First-principles data

LAK on r²SCAN geometries run on InGaZnO4 quenched into the amorphous state at 3 K ps⁻¹, O atom (neighbours Zn at 1.99 Å (which has 4 O), Zn at 2.04 Å (4 O), Zn at 2.08 Å (5 O), In at 2.20 Å (6 O); 2.51 Å from the defect) at interstitial H (charge -1; as H on metal; nearest metals Zn at 1.6 Å, Zn at 1.9 Å, In at 2.5 Å, Zn at 2.7 Å and In at 2.8 Å) (remark: such values missed their lab check; a learned potential made the glass; usually not the lowest form at this charge; includes a lasting rearrangement of the glass) finished: ¹⁷O C_Q = 2.37 MHz, asymmetry parameter of the nuclear quadrupole interaction = 0.76